DFT results

a single Ir adatom on bare β-Mo2N(001), unreacted with the surface by PBEsol (remark: the same calculation in r2SCAN+rVV10 missed its lab check; rests on an intact structure that is metastable against reacting with the surface) -> adatom binding energy E_b, free-atom reference (positive = bound) 7.21 eV
single Pd adatom on 1L-MoS2, unreacted on the surface by r2SCAN+rVV10 (remark: this method missed its lab check) -> adatom binding energy E_b, free-atom reference (positive = bound) 2.64 eV
Sn/Co(0001) (single adatom), unreacted on the surface by RPBE (remark: the same calculation in r2SCAN+rVV10 missed its lab check) -> adatom binding energy E_b, free-atom reference (positive = bound) 3.38 eV
a single Mg adatom on bare TiN(111), ending in Ti, unreacted with the surface by r2SCAN+rVV10 (remark: this method missed its lab check; the slab's magnetism may be an artefact) -> adatom binding energy E_b, free-atom reference (positive = bound) 2.19 eV